| Compound | Space group | System | Theory | Remark | Result | experiment |
|---|---|---|---|---|---|---|
| GdVxAl1−xO3 (x = 0.25) | #62 | randomly mixed alloy | r2SCAN+U | - | E_mix 9.4 meV/atom; regular solution parameter Ω 0.251 eV per shared site; spin magnetisation per atom 1.30 μB per atom; density 7.41 g/cm3; (V − V_Vegard)/V_Vegard 0.2 % | - |
| orthorhombic CuMgP | #62 | - | r²SCAN | - | atomic volume 15 Å³/atom | - |
| rhombohedral MnGe3I8 | #166 | - | HSE06 | - | calculated bandgap in the monolayer limit 2.99 eV | - |
| trigonal zinc(II) sulfide (ZnS) | #156 | Zn-on-S antisite, Wyckoff position 1b at (1/3, 2/3, 0.84), growth conditions that minimize the defect formation energy | r2SCAN with HSE06 band edges | - | ΔEf(q = +2) with the Fermi energy at the VBM -0.56 eV; ΔEf(q = +1) with the Fermi energy at the VBM 1.15 eV; ΔEf(q = 0) with the Fermi energy at the VBM 3.06 eV; ΔEf(q = -1) with the Fermi energy at the VBM 5.88 eV; ΔEf(q = -2) with the Fermi energy at the VBM 9.31 eV | - |
| HgTe | P3221 | (10-12) surface, ending in Te over Hg3Te, from the bulk band edges | HSE06 | - | conduction band minimum below the vacuum level 4.2 eV | HgTe (F-43m): electron affinity = 5.5 eV |
| alpha-magnesium orthogermanate | - | (010) surface plane, a half-occupied layer of Mg termination above O, from the bulk band edges | r²SCAN | - | ionization potential 7.3 eV | - |
| tetragonal Ag2SrGeSi | #107 | (112) surface plane, Ge termination above SrAg2 | r²SCAN | - | work function 4.0 eV | - |
| 8H-carborundum | - | B substituting for Si, 2b position, fractional coordinates 1/3, 2/3, 0.75 | DD-RSH-CAM | further charges may be stable | photoluminescence linewidth at room temperature for recombination of a conduction-band electron with the defect in charge state 0 0.69 eV | - |
| trigonal cobalt diiodide (CoI2) | #164 | - | r2SCAN+U+rVV10 | - | electron affinity (EA) of a single layer 4.21 eV; single-layer total magnetization 3 μB per formula unit; layer thickness between outermost atomic planes 3.14 Å; strain ε of the layer when freed from the bulk 0.0 %; interlayer d-spacing of the bulk 6.64 Å; closest atomic contact between neighboring layers 4.21 Å | - |
| monoclinic BaAs2 | #7 | (001) surface plane, BaAs termination above As and, on the other side, Ba termination above BaAs | r2SCAN+rVV10 | - | surface energy averaged over both terminations 0.65 J m-2; mean direction-averaged surface stress (tensile positive) 0.6 N/m | - |
| monoclinic VTa2C2 | #12 | (010) surface plane, VTa2C2 termination above VTa2C2 | r²SCAN | - | perpendicular relaxation of the outermost tantalum atoms away from the slab's central plane -0.12 Å; perpendicular relaxation of the outermost carbon atoms away from the slab's central plane 0.10 Å; perpendicular relaxation of the outermost vanadium atoms away from the slab's central plane -0.11 Å | - |
| orthorhombic BiBO | - | H interstitial | r2SCAN with HSE06 band edges | further charges may be stable | transition level ε(-1/+1) measured from the VBM 4.24 eV; transition level ε(-1/+1) measured down from the CBM 1.13 eV | - |
| rhombohedral Nb3AsP6O24 | #146 | (0001) surface plane, As termination above 3 O and, on the other side, Nb termination above 3 O | r²SCAN | - | surface energy averaged over both terminations 1.16 J m-2; mean direction-averaged surface stress (tensile positive) 0.1 N/m | - |
| natrotantite (Ta4Na2O11) | - | Na interstitial, growth conditions giving the lowest defect formation energy | r2SCAN with HSE06 band edges | further charges may be stable | ΔEf(q = +1) with the Fermi energy at the VBM -2.15 eV | - |
| rhombohedral ZrYAs2 | #166 | (10-11) surface plane, a half-occupied layer of Y termination above As | r²SCAN | - | isotropic surface stress f (tensile positive) 0.6 N/m | - |
| Ca2GeSiN4 | I-4 | Sb on Ge's site, in equilibrium with the phases into which the crystal would decompose | r2SCAN with HSE06 band edges | further charges may be stable | ΔEf(q = +1) with the Fermi energy at the VBM 0.62 eV; ΔEf(q = 0) with the Fermi energy at the VBM 3.89 eV; ΔEf(q = -1) with the Fermi energy at the VBM 6.77 eV | - |
| rutile germanium oxide | #136 | oxygen–germanium divacancy | r²SCAN | v_Ge–v_O can rearrange into a lower defect | metastable transition level ε(-1/0) measured from the VBM 0.32 eV | - |
| LuRu3O9 | P21/m | (001) surface, ending in half a plane of Ru over O, from the bulk band edges | HSE06 | - | conduction band minimum below the vacuum level 6.3 eV | - |
| orthorhombic Nb6LiCl19 | #51 | F substituting for Cl, 2f site at (0.25, 0.5, 0.58), at the chemical potential limit giving the lowest defect formation energy | r2SCAN+rVV10 with HSE06 band edges | - | ΔEf(q = 0) with the Fermi energy at the VBM 0.56 eV | - |
| LiTaO3 | R3c | B migration by the interstitial mechanism, rhombohedral, charge +3 | r²SCAN | - | migration barrier along [1 2 -1] 1.21 eV; upper limit on E_mig for 3D diffusion 1.26 eV | - |
| monoclinic CuCa2Ge2 | #12 | (010) surface plane, CuCa2Ge2 termination above CuCa2Ge2 | r²SCAN | - | isotropic surface stress f (tensile positive) 0.4 N/m | - |
| La2Y2Sn2O | I4/mmm | (101) surface, ending in La over Sn | r²SCAN | - | work function 2.6 eV | - |
| tetragonal Rh4Mg4Ca5 | #87 | (110) surface plane, a half-occupied layer of Ca termination above Ca and Rh | r²SCAN | - | isotropic surface stress f (tensile positive) 0.9 N/m | - |
| triclinic C16H12MnN2O4 | #2 | (112) surface plane, H (out of CH) termination above O (out of OH2), N, a half-occupied layer of C, H, 2 H (out of OH2), C (out of CH) and C | r2SCAN+rVV10 | - | μ_loc (topmost Mn atoms) 4.04 Bohr magnetons | - |
| alpha-vanadia | - | Ti substituting for vanadium, growth conditions giving the lowest defect formation energy | r2SCAN+rVV10 with HSE06 band edges | - | formation energy ΔEf with the Fermi level at the center of the bandgap 1.80 eV | - |
| monoclinic zirconium oxide | #14 | In substituting for Zr | HSE06 | - | μ_spin(q = 0) 1 Bohr magnetons; μ_spin(q = -1) 0 Bohr magnetons | - |
| YF3 | - | Fe migration by the interstitial mechanism, orthorhombic, charge +3, unpaired electrons: 5 | RPA+ on r2SCAN's orbitals | this method missed its lab check | migration barrier along [0 1 0] 1.87 eV | - |
| beta-trisilicon tetranitride | - | C substituting for Si next to Al substituting for Si | HSE06 | the host may rearrange around Al_Si–C_Si(+1) | μ_spin(q = +1) 2 Bohr magnetons | - |
| tetragonal Al2CS | #115 | F substituting for S, growth conditions giving the lowest defect formation energy | r2SCAN with HSE06 band edges | - | ΔEf(q = +1) with the Fermi energy at the VBM -0.17 eV; ΔEf(q = 0) with the Fermi energy at the VBM 0.97 eV | - |
| Ag2CdSiSe2S2 | C2 | (001) surface, ending in half a plane of Cd over Se, from the bulk band edges | HSE06 | - | ionization potential 6.0 eV | - |
| monoclinic barium trimolybdate (BaMo3O10) | #14 | Mo-site vacancy, reduced coordinates (0.28, 0.14, 0.6), position 4e | r2SCAN with HSE06 band edges | - | unpaired electron count at charge +2 0.00; unpaired electron count at charge +1 1; unpaired electron count at charge 0 0.00; unpaired electron count at charge -2 2; unpaired electron count at charge -3 1; unpaired electron count at charge -4 0.00 | - |
| YTixAl1−xO3 (x = 0.375) | #62 | randomly mixed alloy | r2SCAN+U | - | atomic volume 11 Å³/atom | - |